Simulation summary

Q: What does r2SCAN give for cubic V6SnSb (#200)?
A: The reflectivity for light of wavelength 450 nm is 59 %, the reflectivity for light of wavelength 550 nm is 61 %, the reflectivity for light of wavelength 633 nm is 62 % and the reflectivity for light of wavelength 650 nm is 63 %.

Q: What does r2SCAN give for Ba2IrPdGa6 (R-3m)?
A: The reflectivity for light of wavelength 450 nm is 54 %, the reflectivity for light of wavelength 550 nm is 55 %, the reflectivity for light of wavelength 633 nm is 50 % and the reflectivity for light of wavelength 650 nm is 50 %.

Q: What does r2SCAN give for YScCS (R3m)?
A: The reflectivity for light of wavelength 450 nm is 31 %, the reflectivity for light of wavelength 550 nm is 36 %, the reflectivity for light of wavelength 633 nm is 35 % and the reflectivity for light of wavelength 650 nm is 35 %.

Task: estimate the r2SCAN result for Au8Zn2Si (Immm).
Answer: reflectivity for light of wavelength 450 nm 58 %, reflectivity for light of wavelength 550 nm 67 %, reflectivity for light of wavelength 633 nm 75 % and reflectivity for light of wavelength 650 nm 76 %

Task: estimate the r2SCAN result for hexagonal YMg5 (#189).
Answer: reflectivity for light of wavelength 450 nm 73 %, reflectivity for light of wavelength 550 nm 71 %, reflectivity for light of wavelength 633 nm 66 % and reflectivity for light of wavelength 650 nm 66 %

Task: estimate the r2SCAN result for orthorhombic HfPtZn2 (#63).
Answer: reflectivity for light of wavelength 450 nm 49 %, reflectivity for light of wavelength 550 nm 55 %, reflectivity for light of wavelength 633 nm 61 % and reflectivity for light of wavelength 650 nm 61 %

Task: estimate the r2SCAN result for TbAsSe (Pnma).
Answer: reflectivity for light of wavelength 450 nm 34 %, reflectivity for light of wavelength 550 nm 43 %, reflectivity for light of wavelength 633 nm 47 % and reflectivity for light of wavelength 650 nm 46 %

Q: What does r2SCAN give for tetragonal La2Ni4PtAs3 (#115)?
A: The reflectivity for light of wavelength 450 nm is 42 %, the reflectivity for light of wavelength 550 nm is 45 %, the reflectivity for light of wavelength 633 nm is 50 % and the reflectivity for light of wavelength 650 nm is 51 %.

Task: estimate the r2SCAN result for monoclinic Y3IrCu3 (#12).
Answer: reflectivity for light of wavelength 450 nm 49 %, reflectivity for light of wavelength 550 nm 54 %, reflectivity for light of wavelength 633 nm 57 % and reflectivity for light of wavelength 650 nm 57 %

Task: estimate the r2SCAN result for rhombohedral BaMgAu2 (#166).
Answer: reflectivity for light of wavelength 450 nm 48 %, reflectivity for light of wavelength 550 nm 52 %, reflectivity for light of wavelength 633 nm 56 % and reflectivity for light of wavelength 650 nm 56 %

Q: What does r2SCAN give for tetragonal Hf2CoIr (#123)?
A: The reflectivity for light of wavelength 450 nm is 42 %, the reflectivity for light of wavelength 550 nm is 45 %, the reflectivity for light of wavelength 633 nm is 45 % and the reflectivity for light of wavelength 650 nm is 47 %.

Q: What does r2SCAN give for Mg3PtAu (Fmmm)?
A: The reflectivity for light of wavelength 450 nm is 67 %, the reflectivity for light of wavelength 550 nm is 69 %, the reflectivity for light of wavelength 633 nm is 71 % and the reflectivity for light of wavelength 650 nm is 71 %.